First-principles data

monoclinic MgPb2I6 (No. 12), -1.5% uniaxial strain along [010]
functional: GLLB-SC
theoretical lowest direct band-gap energy E_dir: 4.142 eV

rhombohedral HfSn2S6 (No. 148), at 1.5 GPa
functional: r²SCAN+rVV10
theoretical lowest direct band-gap energy E_dir: 1.278 eV

trigonal Cd3ZnS2Se2 (No. 156)
functional: DD-RSH-CAM
theoretical lowest direct band-gap energy E_dir: 2.287 eV

Sc7InN8 (I4/mmm)
functional: r2SCAN
theoretical lowest direct band-gap energy E_dir: 0.621 eV

trigonal LiI (No. 164), +0.5% uniaxial strain along [1-100]
functional: HSE06+D3
theoretical lowest direct band-gap energy E_dir: 5.209 eV
E(ε) − E(0): 0.035 meV per atom
uniaxial normal stress (compression negative): 0.060 GPa
experiment: unstrained LiI (rock salt, Fm-3m): band gap = 6.1 eV (mostly low-temperature values)

orthorhombic ordered BaSe0.25Te0.75 (No. 47), at 1.5 GPa
functional: r2SCAN
theoretical lowest direct band-gap energy E_dir: 1.936 eV

rhombohedral F (No. 166), at 3 GPa
functional: RS-DDH
theoretical lowest direct band-gap energy E_dir: 9.124 eV

SrHfV2O8 (C2/m), -0.75% uniaxial strain along [001]
functional: r²SCAN0
theoretical lowest direct band-gap energy E_dir: 5.740 eV

CdBe2STe2 (C222)
functional: HSE06
theoretical lowest direct band-gap energy E_dir: 1.177 eV
hole effective mass (harmonic mean over directions): 0.306 m0

tetragonal Cs2Li2SSe (No. 99)
functional: RS-DDH
theoretical lowest direct band-gap energy E_dir: 3.945 eV

monoclinic InAl3AsSb3 (No. 8), at 3 GPa
functional: PBE0-1/3
theoretical lowest direct band-gap energy E_dir: 2.213 eV

SiC (Imm2)
functional: HSE06
theoretical lowest direct band-gap energy E_dir: 2.475 eV
experiment: SiC (cubic, F-43m): smallest direct gap = 6.0 eV (300 K)